Task: estimate the transition-state theory on r2SCAN+rVV10 result for one Ir adatom on Ir(111) with substitutional Pd at x = 0.25 in the first atomic layer (remark: not checked against measurements; the added element's arrangement is assumed).
Answer: hop frequency per pathway in the easiest direction at 25 °C 9.3e-10 s⁻¹, hop frequency per pathway in the easiest direction at 100 °C 2e-05 s⁻¹, hop frequency per pathway in the easiest direction at 250 °C 1.7 s⁻¹ and hop frequency per pathway in the easiest direction at 400 °C 910 s⁻¹

Task: estimate the HSE result for one N atom replacing one O atom in amorphous In-Zn oxide (In:Zn atomic ratio 1:5) (in place of an O atom that was bonded to two Zn (1.98, 2.01 Å) and two In (2.16, 2.23 Å)) (remark: a learned potential made the glass; not checked against measurements, and a related check on crystals missed; one site in one model).
Answer: O vacancy filling energy relative to ½N2 (q = 0 empty, q = -1 filled, EF at the CBM, negative if exothermic) 0.37 eV and O vacancy filling energy relative to ½N2 (q = +2 empty, q = -1 filled, EF at the CBM, negative if exothermic) 0.27 eV

Q: What does scalar-relativistic r2SCAN give for an isolated system of one neutral sodium atom and one neutral tantalum atom (lowest electronic state found, unrestricted calculation)?
A: The expectation value of the S² operator with the atoms 0.25 Å apart is 2.05, the expectation value of the S² operator with the atoms 0.3 Å apart is 2.00, the expectation value of the S² operator with the atoms 0.35 Å apart is 2.00, the expectation value of the S² operator with the atoms 0.4 Å apart is 2.00, the expectation value of the S² operator with the atoms 0.45 Å apart is 2.00 and the expectation value of the S² operator with the atoms 0.5 Å apart is 2.01.

Task: estimate the r2SCAN+rVV10 result for the reaction Si-C + H2O → Si-OH + H-C of one molecule with one Si-C bond in amorphous organosilica (SiCOH) with a quarter of its siloxane linkages replaced by Si-CH2-Si (represented by Si32C16O48H32) (product configuration for a single 1.86 Å bond chosen for a low saddle-point energy, initial neighbours 3 O and 1 C for the attacked Si, 2 H and 2 Si for the leaving C, angles to the bond at the latter 110°, 110° and 112°) (remark: the glass is a bond-switching model).
Answer: distance between the attacked Si and the leaving C 3.80 Å, Si–O_mol distance at the attacked Si 1.62 Å, distance between the attacking molecule's oxygen and the transferring hydrogen 2.31 Å and distance between the leaving C and the transferred H 1.09 Å

Task: estimate the ωB97M-V//ωB97X-D3(BJ) result for the gas-phase ligand-exchange reaction AlH(CH3)2 + SiCl4 → AlH(CH3)Cl + SiCl3CH3.
Answer: Eckart tunneling correction factor for the highest transition state at 100 °C 1, Eckart tunneling correction factor for the highest transition state at 200 °C 1, Eckart tunneling correction factor for the highest transition state at 300 °C 1 and Eckart tunneling correction factor for the highest transition state at 400 °C 1

Q: What does HSE give for wz-GaN with Ti and compensating vacancies on 18.8% and 6.25% of the cation lattice sites, respectively (0 GPa, Ga36Ti9N48 quasirandom supercell, single configuration) (remark: not checked against measurements)?
A: The a-axis lattice parameter is 3.218 Å and the c lattice parameter is 5.151 Å.

Task: estimate the HSE06//r2SCAN+rVV10 result for H-adsorbed AlN(10-10) (θ = 4.3 H/nm², initially adsorbate-free surface) (surface unit cell of 0.93 nm²).
Answer: change in vacuum level on surface modification, aligned to the potential in the slab interior 0.45 eV

Task: estimate the optB88-vdW//r2SCAN+rVV10 result for MoO2Cl2 adsorbed on a full inhibitor layer of trimethoxy(propyl)silane (bound by Si(nPr)(OMe)3 → SiC6H15O3* + ½ H2; 1.8 per nm²) on clean Pt(111) surface (1.67 nm² surface unit cell) (remark: not checked against measurements).
Answer: adsorption energy of the intact molecule, negative when bound -0.62 eV

Q: What does r2SCAN+rVV10 give for the reaction O-H* + Ru(EtCp)2 → O-Ru(EtCp)* + EtCpH (Ru(EtCp)2 = bis(ethylcyclopentadienyl)ruthenium) at a full inhibitor layer of butyltrihydroxysilane (bound by Si(nBu)(OH)3 → SiC4H11O3* + H*; 2.8 per nm²), less one molecule per cell, on methylated amorphous SiO2 (a model of SiOCH), with 2.8 Si-CH3 and 1.4 OH per nm² (1.45 nm² cell) (remark: not checked against measurements; one patch of a glass that a learned potential made; the slab may have a lower form)?
A: The ΔETS (vs. separated reactants) is 1.85 eV, the ΔE‡ (from the adsorbed state) is 2.75 eV, the inhibitor-induced shift in transition-state energy (inhibited minus uninhibited surface, each at its best site) is 0.67 eV, the adsorbed-product state energy with respect to the isolated reactants is 0.98 eV and the overall reaction energy, separated reactants to separated products is 2.06 eV.

Task: estimate the a collision-limit estimate on CCSD(T)//PBE0-D3(BJ) result for the gas-phase reaction [Ag(OEt)]2 → 2 Ag(OEt) (remark: not checked against measurements).
Answer: upper limit of log10 k∞ (k∞ in s⁻¹) at 200 °C -0.6, upper limit of log10 k∞ (k∞ in s⁻¹) at 300 °C 2.9 and upper limit of log10 k∞ (k∞ in s⁻¹) at 400 °C 5.4

Q: What does LAK on r2SCAN geometries give for an O atom (bonded to 1 In and 2 Zn; 2.09 Å from the defect) at an O vacancy holding two H (charge 0; as two H on metals; the missing O was bonded to 1 In, 1 Ga and 2 Zn; nearest metals Ga at 1.9 Å, Zn at 2.1 Å, Zn at 3.1 Å, In at 3.3 Å and In at 3.4 Å) in amorphous InGaZnO4 cooled from the melt at 270 K/ps (remark: such values missed their lab check; a learned potential made the glass; includes a lasting rearrangement of the glass)?
A: The oxygen-17 quadrupolar coupling C_Q is -4.52 MHz.

Task: estimate the rev-vdW-DF2 on r2SCAN+rVV10 geometries result for one Ne atom in fluorosilicate glass (SiOF) with 7% F (modelled as Si36F8O68) (at one cell's lowest site, centred 3.12 Å from the nearest atom of the undisturbed glass, closest contact Ne to F 3.14 Å) (remark: not checked against measurements; the glass is a bond-switching model).
Answer: gas insertion energy E_ins (w.r.t. the free gas, negative for binding) -0.10 eV

Task: estimate the PW6B95-D3(BJ)//ωB97X-D3(BJ) result for the gas-phase protolysis Ni(CH2CHCH2)Cp + HCOOH → Ni(CH2CHCH2)(HCOO) + CpH (remark: the same calculation in ωB97M-V missed its lab check on activation energies; part of the path wasn't followed, so the barrier may be higher).
Answer: activation enthalpy ΔH‡ at 298 K for the singlet pathway from isolated reactants 63.6 kJ mol⁻¹

Q: What does B2GP-PLYP-D3(BJ)//ωB97X-D3(BJ) give for the splitting of CdH(g) into atomic cadmium and atomic hydrogen (remark: not checked against measurements)?
A: The ΔE_diss(0 K) is 0.61 eV.

Task: estimate the optB86b-vdW result for a bilayer of H-MoSTe (S-Mo-Te from the bottom) on MoSe2 sliding from AbA BcB to AbA CaC stacking (stacking written from the bottom layer up, anion sites capitalized, lattice mismatch fully accommodated by strain) (remark: not checked against measurements).
Answer: unit-cell parameter 3.314 Å, change in the electrostatic potential step (top vacuum minus bottom vacuum) 146.3 mV and switchable 2D polarisation (half the magnitude of the change in vertical dipole per unit area) 0.648 pC/m

Task: estimate the r2SCAN with HSE06 band edges result for Zr on Si's site in α-Si3N4 (P31c) (on the 6c site with 4 N neighbours at a mean 1.74 Å, in the growth that favours it most, with chemical potentials relative to the elements of -2.88 eV for Zr and -1.6 eV for Si) (remark: not converged with the cell's size; not checked against measurements).
Answer: energy of formation for net charge 0 with the electron chemical potential at the VBM 1.87 eV, energy of formation for net charge -1 with the electron chemical potential at the VBM 6.90 eV, energy of formation for net charge -2 with the electron chemical potential at the VBM 12.57 eV and defect formation energy at mid-gap 1.87 eV

Task: estimate the harmonic transition-state theory on rev-vdW-DF2 result for the dissociation of adsorbed NO into adsorbed N and O on Ni/Si-terminated NiSi(111) (remark: this method missed its lab check on barriers).
Answer: log10(kf/s⁻¹) at 200 °C 11.7, log10(kf/s⁻¹) at 300 °C 11.9, log10(kf/s⁻¹) at 400 °C 12.1 and log₁₀(k_−1/s⁻¹), reverse step, per site with θ = 1 for each reacting adsorbate, T = 300 °C -10.4

Q: What does r2SCAN+rVV10 give for wz-Al0.75Sc0.25N with a cation-site La concentration of 16.7% ((0001)-oriented film at +3% epitaxial strain, biaxial, one Al28Sc12La8N48 special quasirandom structure, uniform switching through the hexagonal layered (h-BN-type) phase)?
A: The volume per cation at the transition state is 24.42 Å³, the transition-state c/a ratio is 1.356 and the computed E_gap (at the transition state) is 1.59 eV.

Task: estimate the r²SCAN result for As on Ga's site at the inversion domain boundary of the type IDB* on (10-10) in GaN (P63mc) (charge 0) (remark: not checked against measurements).
Answer: ΔE_seg (site adjacent to the fault plane, nearest position, negative = segregation favored) -0.348 eV

Q: What does RPBE//rev-vdW-DF2 give for the elementary step CH3OH* → CH3* + OH* over Rh(111) in the presence of 9.9 preadsorbed CO species per nm² (1.01 nm² surface supercell) (remark: the barrier may be too high, as the path starts above the reactants' lowest state; the reactant is unbound in this method, so this means little)?
A: The activation barrier relative to the adsorbed reactant is 2.33 eV.

Task: estimate the r²SCAN result for Pd3In (Pm-3m) (remark: not checked against measurements).
Answer: PDOS_Pd-s(EF)/ΣPDOS(EF) 8 %, Pd p contribution to the projected density of states at the Fermi level 3 %, Pd d contribution to the projected density of states at the Fermi level 79 %, PDOS_In-s(EF)/ΣPDOS(EF) 5 % and In p contribution to the projected density of states at the Fermi level 4 %

Task: estimate the GGA-PBEsol result for the fcc copper (111) junction containing 12 fluorine atoms per square nanometre at the interface (lower layer first, close-packed directions parallel, aligned electrodes) (remark: the same calculation in r2SCAN missed its lab check; an idealized interface).
Answer: work of separation W_sep at the weakest plane 0.69 J m-2

Task: estimate the r2SCAN+rVV10 result for WOCl4 on clean Co(0001) (associative (non-dissociative) adsorption at 1.19 nm⁻²) (remark: this method missed its lab check; partly dissociated, with a bond stretched by over 18%; at best metastable, as a reacted form is lower in r2SCAN+rVV10).
Answer: electronic adsorption energy ΔE_ads, exothermic negative -3.34 eV

Task: estimate the r2SCAN+rVV10 result for the band of the Al-O stretch of OH bonded to two Al (mixed with the motion of the slab's own bonds; one mode per cell) at the reacting site after the step O-H* + SiCl4 → O-SiCl3* + HCl on hydroxylated α-Al2O3(0001) slab bearing 15.3 bridging OH per square nanometer of surface (1.4 nm² supercell) (remark: such values missed their lab check in r2SCAN+rVV10; the product may have lower forms; less sure, as it couples to atoms that were held).
Answer: harmonic wavenumber 682 1/cm

Task: estimate the RPBE on r2SCAN geometries result for an W atom dissolved interstitially in amorphous Ru50Ta50 (starting positions at the largest voids, after relaxation, mean over sites) (remark: not checked against measurements; a learned potential made the glass; some hops end in hardly any well).
Answer: formation energy of the saddle-point configuration of the lowest-barrier hop, with μ_W = E(bulk W) 2.42 eV

Q: What does RPBE//rev-vdW-DF2 give for the bond scission of adsorbed SiCH3 that gives CH3* and Si* on tungsten (110)?
A: The activation barrier relative to the adsorbed reactant is 1.41 eV.

Task: estimate the PBE0-D3(BJ)//ωB97X-D3(BJ) result for gaseous Rh(NH3)⁻ (triplet, anion of: amminerhodium) (remark: the singlet is spin-contaminated, so the true gap is probably about twice this; more diffuse functions might bind the anion more; the ion is at best metastable).
Answer: electronic energy difference (singlet minus triplet) 0.39 eV

Q: What does r2SCAN+rVV10 give for a shorted BaTiO3-based FeCAP (P4mm phase, (001) orientation) with Cr(001) electrodes (17 cation planes thick, ending in BaO, bcc Cr strained to fit the film, abrupt single-domain model, polarity named as it started) (remark: the same calculation in HSE06 missed its lab check; the film lost most of its polarization as it relaxed; carriers spilled into the film in r2SCAN+rVV10, so barriers and fields reflect a pinned band edge, not the interface; rough, as the potential in the film isn't linear)?
A: The Φn (P pointing away from the interface) is -0.46 eV, the electron Schottky barrier height with polarization pointing toward the interface is -0.47 eV, the p-type SBH (polarization away from the interface) is 2.61 eV and the hole SBH at the interface on the head side of the polarization vector is 2.62 eV.

Task: estimate the harmonic transition-state theory on rev-vdW-DF2 result for CH3N(C)CH2CH2N(CH)CH3(ads) → CH3N(C)CH2CH2N(C)CH3(ads) + H(ads) on CoAl(110) with mixed Al/Co termination (remark: this method missed its lab check on barriers; no saddle was found on the path).
Answer: log₁₀(k_−1/s⁻¹), reverse step, per site with θ = 1 for each reacting adsorbate, T = 300 °C 3.6

Q: What does HSE06 on r2SCAN geometries give for an Al atom dissolved interstitially in amorphous TeO2 (q = +1 e, Fermi level in mid-gap, arithmetic mean over the global-minimum sites of the cells) (remark: not checked against measurements; a learned potential made the glass)?
A: The formation energy with μ_Al set to the energy of an isolated Al atom is -8.33 eV.

Q: What does B3LYP-D4/C-PCM with 12 explicit outer waters give for [MoO3(C3H2O4)(H2O)]²⁻ dissolved in water (octahedral, singlet, ligand bound by 2 carboxyl O; ligand, in any protonation state: malonate)?
A: The mean molybdenum–carboxyl oxygen bond length is 2.197 Å, the mean Mo–O(oxido) bond length is 1.747 Å, the Mo–water bond distance (avg.) is 2.279 Å, the no. of H-bonds donated to outer H₂O is 2 and the number of H-bonds accepted by the solute from the outer waters is 9.

Task: estimate the harmonic transition-state theory on optB88-vdW//rev-vdW-DF2 result for CH3CH(CH2)CH3 ligand loss, Al(CH3CH(CH2)CH3)Cl2* → AlCl2* + CH3CH(CH2)CH3*, on the Al/Ni-terminated (110) face of NiAl (remark: the same calculation in rev-vdW-DF2 missed its lab check on barriers).
Answer: log10(kf/s⁻¹) at 200 °C 5.0, log10(kf/s⁻¹) at 300 °C 6.4, log10(kf/s⁻¹) at 400 °C 7.3, log₁₀(k_−1/s⁻¹), reverse step, per site with θ = 1 for each reacting adsorbate, T = 300 °C 11.2 and log₁₀ of the surface reaction probability per collision from the gas phase at 300 °C 0.0